First-principles data

compound	case	method	remark	result
*SiBrCH3 → *SiCH3 + *Br over Mo(110)	-	optB88-vdW//rev-vdW-DF2	not checked against measurements	energy of reaction with all species adsorbed separately -1.79 eV
anatase TiO2(001) without adsorbates	etch step Cl2(g) → Cl (on 1 O and 1 Ti) + Cl (on 1 Ti), with the surface's Ti-O parted (Cl2 breaking its Cl-Cl bond), periodic surface cell, 1.28 nm² in area	r2SCAN+rVV10	not checked against measurements; the surface is metastable, as it has a lower form	reaction energy relative to the separated reactants -1.28 eV
elementary step Si2H6* → SiH3SiH2* + H* on NiSi(111) (Ni/Si termination, Cl precoverage 6.9 nm⁻²)	slab area 1.16 × 10⁻¹⁴ cm² per cell	RPBE//rev-vdW-DF2	not checked against measurements; the layer rearranges into a higher form than its reference, and a lower one may exist	energy of reaction with all species adsorbed separately -0.11 eV
dissociation of Mo(NH2)(CO)5* into Mo(NH2)(CO)4* and CO* on Mo/N-terminated β-Mo2N(001)	-	r2SCAN+rVV10//rev-vdW-DF2	this method puts whole depositions too far uphill; a ligand is bound by another atom than usual	energy of reaction with all species adsorbed separately -1.90 eV
reaction CH3OH* + F* → CH3O* + HF* on Ru(0001) precovered with 11.8 F per nm²	slab area 1.02 × 10⁻¹⁴ cm² per cell	r2SCAN+rVV10//rev-vdW-DF2	not checked against measurements; an adsorbed state may be short-lived	energy of reaction with all species adsorbed separately -0.55 eV
the reaction SiH3Cl* → SiH3* + Cl* on Si-terminated PtSi(011) (axes b < a < c) precovered with 5.1 F per nm²	1.58 nm² cell	rev-vdW-DF2	not checked against measurements; the surface itself rearranges; the layer rearranges into a higher form than its reference, and a lower one may exist	energy of reaction with all species adsorbed separately 0.15 eV
the reaction Ir(MeCp)(cod)* + O* → Ir(MeCp)* + cyclo[CH(O)CH2CH2CHCHCH2CH2CH]* on Ir(100)	cod: 1,5-cyclooctadiene	r2SCAN+rVV10//rev-vdW-DF2	this method puts whole depositions too far uphill	energy of reaction with all species adsorbed separately -3.48 eV
the reaction MoH(Cp)* → MoH* + (Cp)* on Si-terminated Mo5Si3(110)	-	r2SCAN+rVV10//rev-vdW-DF2	this method puts whole depositions too far uphill	energy of reaction with all species adsorbed separately 2.55 eV
the reaction SiCl4* → SiCl3* + Cl* on Si-terminated Mo3Si(110) precovered with 11.8 N per nm²	1.35 nm² cell	RPBE//rev-vdW-DF2	not checked against measurements; the surface itself rearranges; the layer rearranges into a lower form than its reference; the layer rearranges into a higher form than its reference, and a lower one may exist; the layer has a lower arrangement that the search missed; may include a further rebuilding of the surface	energy of reaction with all species adsorbed separately -1.51 eV
CH3N(CH)CH3(ads) → CH3N(CH)CH2(ads) + H(ads) on RuAl(110) with mixed Al/Ru termination	-	optB88-vdW//rev-vdW-DF2	not checked against measurements	energy of reaction with all species adsorbed separately -0.04 eV
bare (001)-oriented monoclinic ZrO2 surface	etch step (*Cl)3(*O)(*OH)ZrCl → the surface without it + ZrCl4(g) (ZrCl4 leaving; once the site has reacted with 4 HCl), simulation box with 1.07 nm² in-plane area	rev-vdW-DF2//r2SCAN+rVV10	not checked against measurements; the surface is metastable, as it has a lower form	reaction energy to separated products 2.24 eV
reaction Ti(N(CH3)2)2Cl* → Ti(N(CH3)2)Cl* + N(CH3)2* on Si/Ti-terminated Ti5Si3(0001)	-	RPBE//rev-vdW-DF2	this method puts whole depositions too far uphill; the program warned about an electronic state	energy of reaction with all species adsorbed separately 0.14 eV